First-principles data

crystal & space group & system & functional & result \\
\hline
TaAlCo4 & F-43m & - & DFT (PBEsol) & N(E) within ~0.2 eV of E$_{F}$ 1.224 states/eV per atom \\
TaMoTe$_{4}$ & - & freestanding sheet & DFT (PBEsol) & N(E) within ~0.2 eV of E$_{F}$ 0.732 states/eV per atom; mean in-plane stiffness (2D Young's modulus) 60.20 N/m \\